{"compound": "Zn at the Rh/TaN coincidence phase boundary, (111) plane of Rh against the N-terminated (0001) plane of WC-type TaN", "system": "Γ = 1/1.00 atoms/nm², 16:13 interface supercell, twisted by 13.9°, TaN lattice strained 1.5% and 1.5%", "method": "RPBE", "remark": "the same calculation in r2SCAN missed its lab check; an idealized interface, with no sites tried inside the TaN; the fracture surfaces are metastable", "change in Griffith work of interfacial separation per solute atom (Rice-Wang, negative if embrittling), solute on the rhodium fracture surface [eV]": -0.12}
{"compound": "Pd at the Σ9 (111)/(-1-15)[1-10] asymmetric tilt grain boundary in fcc Cu", "system": "one solute atom per 1.00 nm²", "method": "RPBE", "remark": "only its sign in r2SCAN was checked against measurements", "Rice-Wang change in work of separation per solute atom, solute left in its as-cleaved position (negative if embrittling) [eV]": 0.05}